DFT results

According to r²SCAN, tetragonal NdNi2Sn2(111) in P4/nmm, tetragonal (no spin) has a surface energy of 1.2 J/m².
According to r²SCAN, Al$_{2}$CaP$_{2}$ (21$\bar{3}$0) in P6$_{3}$/mmc has a surface energy of 1.0 J/m².
At the r²SCAN+rVV10 level, the (001) surface of La4Pb2Bi in I-42d shows a surface energy of 1.0 J/m².
At the r²SCAN level, O$_{13}$Ti$_{8}$ (10$\bar{1}$1) in R$\bar{3}$ shows a surface energy of 0.9 J/m².
According to r²SCAN, Lu$_{5}$NSi$_{3}$ (10$\bar{1}$1) in P6$_{3}$/mcm has a surface energy of 1.5 J/m².
At the r²SCAN level, Ga$_{2}$O$_{6}$Sr$_{3}$ (001) in P2$_{1}$/c shows a surface energy of 0.8 J/m².
According to r²SCAN, the (116) surface of chalcopyrite ZnGeSb2 in I-42d has a surface energy of 0.6 J/m².
According to r²SCAN, the (110) surface of BaTi$_{2}$O$_{5}$ (barium dititanate) in Pnma has a surface energy of 0.8 J/m².
According to r²SCAN+rVV10, C16 NiZr$_{2}$ (112) in I4/mcm (spin polarization neglected) has a surface energy of 2.2 J/m².
According to r²SCAN+rVV10, AgBaFTe (101) in P4/nmm has a surface energy of 0.6 J/m².
At the r²SCAN+rVV10 level, the (111) surface of CaAg2Te2 in Pnma shows a surface energy of 0.5 J/m².
According to r²SCAN, polar orthorhombic zirconia (110) has a surface energy of 1.6 J/m². Experiment gives ZrO2 (monoclinic, P21/c) a mean surface energy of 2.9 J/m² (surface enthalpy, hydrated surface, averaged over facets, calorimetry on nanoparticles).
According to r²SCAN+D4, the (01-15) surface of Ag2HfBr6 in R-3 has a surface energy of 0.1 J/m².
According to r²SCAN, HfMoNb$_{2}$ (110) in Immm has a surface energy of 2.5 J/m².
According to r²SCAN, MgSe$_{4}$Y$_{2}$ (111) in Fd$\bar{3}$m (remark: perhaps lowered by a distortion) has a surface energy of 0.7 J/m².
According to r²SCAN, GaNb$_{6}$Ta (321) in Pm$\bar{3}$ has a surface energy of 2.5 J/m².
At the RPBE level, In$_{6}$Sn$_{7}$ (10$\bar{1}$1) in R$\bar{3}$m shows a surface energy of 0.2 J/m².
According to r²SCAN, BiInTi$_{6}$ (001) in Amm2 has a surface energy of 1.3 J/m².
According to r²SCAN, the NdRh3Sb2(001) surface in C2/m has a surface energy of 1.4 J/m².
According to r²SCAN, CoLa$_{6}$Pb$_{2}$ (111) in Fm$\bar{3}$m (spin polarization neglected) has a surface energy of 0.6 J/m².
According to r²SCAN, InPt$_{7}$ (110) in Fm$\bar{3}$m has a surface energy of 1.7 J/m².
At the r²SCAN+rVV10 level, AlHSnSr (01$\bar{1}$2) in P3m1 (remark: may be polar) shows a surface energy of 0.9 J/m².
At the r²SCAN level, the CuNd2Sn6(150) surface in Cmmm shows a surface energy of 0.9 J/m².
According to r²SCAN+rVV10, beta-K2SO4-type rubidium molybdate (112) has a surface energy of 0.4 J/m².
According to r²SCAN+rVV10, the (1-10) surface of ZnGa3ON3 in P1 has a surface energy of 1.6 J/m².
According to r²SCAN+U, Mg$_{4}$Mn$_{5}$O$_{18}$Te$_{3}$ (10$\bar{1}$) in C2/c (remark: may be polar) has a surface energy of 1.0 J/m².
According to r²SCAN, Co$_{3}$Fe (110) in Pm$\bar{3}$m has a surface energy of 2.7 J/m².
According to r²SCAN+U, As$_{6}$Ni$_{17}$O$_{32}$ (100) in P2/m has a surface energy of 1.6 J/m².
According to r²SCAN, BMnY (010) in Cmcm has a surface energy of 1.0 J/m².
At the r²SCAN level, GaNTi$_{3}$ (001) in Cmcm shows a surface energy of 2.2 J/m².
According to r²SCAN, hexagonal InSc$_{3}$ (30$\bar{3}$1) in P6$_{3}$/mmc has a surface energy of 1.3 J/m².
According to r²SCAN, the (201) surface of La8Sc7CrO24 in P-1 has a surface energy of 1.2 J/m².